At the DFT (r2SCAN) level, ordered W<sub>4.75</sub>Mo<sub>0.25</sub>Si [P4/mmm] shows a formation energy from the elements of -0.10 eV per atom.
At the r2SCAN+U level, BaMnCrO6 [P1] shows a formation energy from the elements of -2.21 eV per atom.
According to DFT (r2SCAN), PtCo<sub>4</sub>Fe [P-6] has a magnetic moment of 1.74 Bohr magnetons per atom.
According to HSEsol, PbHgCs<sub>2</sub> [Cmcm] has a calculated E<sub>g</sub> of 0.63 eV.
At the DFT-PBEsol level, Mn3N [P-6m2] shows a volume of 9.1 Å3/atom.
According to hybrid DFT (HSE06), calcium nitride [R-3c] has a calculated min. direct gap of 1.83 eV. When Ca3N2 (α, anti-bixbyite, Ia-3) is measured, the band gap is 1.55 eV.
At the r2SCAN+rVV10 level, NbTaIrO<sub>7</sub> [Cc] shows a volume of 11.4 Å3/atom.
According to DFT (r2SCAN), a (010)-oriented surface of Bi<sub>2</sub>Ag<sub>3</sub>Cs<sub>3</sub> [Cmce] has a surface energy σ of 0.15 J/m².
According to DFT (r2SCAN), RhCa<sub>2</sub>GeO<sub>6</sub> [P2<sub>1</sub>/c] has a magnetic moment of 0.00 Bohr magnetons per atom.
According to DFT (r2SCAN), Ti8Fe16AlSi7 [Fm-3m] has a magnetic moment of 0.00 Bohr magnetons per atom.
At the DFT (r2SCAN) level, Mn2Ni3Si3 [Pnma] shows a formation energy from the elements of -0.40 eV per atom.
At the r2SCAN+U level, TiSrBaF<sub>6</sub> [P2<sub>1</sub>] shows a formation energy from the elements of -3.90 eV per atom.
According to DFT (r2SCAN), WNi3Cu2 [Pmc21] has a formation energy from the elements of -0.02 eV per atom.
According to r2SCAN+rVV10, In<sub>2</sub>AsN [I4/mcm] has a formation energy from the elements of 0.03 eV per atom.
At the r2SCAN+rVV10 level, BaHg3Sc2Os2O12 [Pn-3] shows a net magnetization μ₀M with unconstrained spin directions of 0.00 T and an energy gain of the most stable spin configuration, collinear or otherwise, over ferromagnetic alignment of 129 meV per magnetic atom.
According to r2SCAN+rVV10, HfLi<sub>2</sub>TeO<sub>6</sub> [R3] has a density of 6.17 g/cc, an E<sub>hull</sub> (compound itself excluded from the hull) of 79 meV/atom and a cohesive energy of the solid of 5.25 eV per atom.